Computed values

CH3C + O → CH2C + OH reaction with all species adsorbed on Ru(0001); optB88-vdW//rev-vdW-DF2 (remark: the same calculation in rev-vdW-DF2 missed its lab check); activation barrier from the separately adsorbed reactants 1.67 eV
the reaction cyclo[C(CCH)CHCH(O)CHCHCH]* + O* → cyclo[C(CC)CHCH(O)CHCHCH]* + OH* on Mo(111); r²SCAN+rVV10//rev-vdW-DF2 (remark: the same calculation in rev-vdW-DF2 missed its lab check); activation barrier from the separately adsorbed reactants 1.05 eV